We ran PET-OMat-S (machine-learned potential) on Ba1 Bi1 Ca1 Sn1 in Pmmm, orthorhombic (remark: doubtful: the cell and its end members may not have kept one structure) and found that its energy of mixing from Ca2SnBi and Ba2SnBi in the P4/mmm structure is 43.61 meV/atom.